Task: estimate the HISS result for a near-interface Ge dangling bond with two Si and one Ge back-bonds at SiO2 on strain-relaxed Si0.75Ge0.25(001) (1.4 Å into the Si0.75Ge0.25 from interface 1, total charge 0, reaction: Ge• + H2O → Ge-OH + H) (remark: one path at one site in one model; the bonds that change differ from those named; the released atom ends up bonded, not free; more than one step, with one saddle converged; not checked against measurements).
Answer: ETS − E(DB⁰) − E(H2O, gas) 2.18 eV